Simulation summary

According to LDA, cesium hexachlorotellurate(IV) (Cs2TeCl6) (Fm-3m, no. 225) has a formation energy from the elements of -1.53 eV/atom.